DFT results

MnNi2Cu in P4/mmm was studied in r²SCAN, where its log-log slope of magnetic moment versus volume equals 0.54 and its bulk modulus B equals 174 GPa.
CrNi9Zn2 in P4/mmm was studied in r²SCAN, where its log-log slope of magnetic moment versus volume equals 1.69 and its bulk modulus B equals 193 GPa.
Within r²SCAN, La4Au in I4/m is found to have a log-log slope of magnetic moment versus volume of 3.50 and a bulk modulus B of 27.4 GPa.
YMnB4 in Pbam was studied in r²SCAN, where its log-log slope of magnetic moment versus volume equals 2.49 and its bulk modulus B equals 185 GPa.
Sc3Mg2Zr3 in Immm was studied in r²SCAN, where its log-log slope of magnetic moment versus volume equals 2.61 and its bulk modulus B equals 62.1 GPa.
Within r²SCAN+rVV10, CrSnS3 in P21/m is found to have a log-log slope of magnetic moment versus volume of 0.28 and a bulk modulus B of 35.8 GPa.
Within r²SCAN, CrNi7 in Fm-3m is found to have a log-log slope of magnetic moment versus volume of 1.26 and a bulk modulus B of 202 GPa.
LaY2Co9 in R-3m was studied in r²SCAN, where its log-log slope of magnetic moment versus volume equals 0.89 and its bulk modulus B equals 115 GPa.
CuNiS2 in Cmc21 was studied in r²SCAN, where its log-log slope of magnetic moment versus volume equals 5.04 and its bulk modulus B equals 87.8 GPa.
Mn2FeGe5 in P-4n2 was studied in r²SCAN, where its log-log slope of magnetic moment versus volume equals 2.28 and its bulk modulus B equals 82.9 GPa.
Within r²SCAN, BaMg4Ag2Zn in R-3m is found to have a log-log slope of magnetic moment versus volume of -0.11 and a bulk modulus B of 36.3 GPa.
Within r²SCAN, Cr3C in Cmcm is found to have a log-log slope of magnetic moment versus volume of 3.92 and a bulk modulus B of 142 GPa.